We ran r2SCAN+rVV10 on an inhibitor layer of butanethiol (bound by BuSH + OH* → C4H9S* + H2O) on amorphous MoO3 with 4.1 OH per nm² (a model of molybdenum's native oxide) (1.46 nm² cell, 0.7 molecules per nm²) (remark: one patch of a glass that a learned potential made; this layer may not form) and found that its average S-Mo bond length to the surface is 2.55 Å, its average total Bader charge of the largest chemisorbed fragment of a molecule is -0.27 e and its change in the cell's dipole moment from the uninhibited surface (positive if its positive end points outward) is 0.25 e Å.

When an inhibitor layer of diethyl disulfide (bound by Et2S2 → 2 C2H5S*) on bare Mo(110) (1.54 nm² cell, 0.7 molecules per nm²) is calculated with r2SCAN+rVV10, the average S-Mo bond length to the surface is 2.58 Å, the average total Bader charge of the largest chemisorbed fragment of a molecule is -0.60 e and the change in the cell's dipole moment from the uninhibited surface (positive if its positive end points outward) is 0.89 e Å.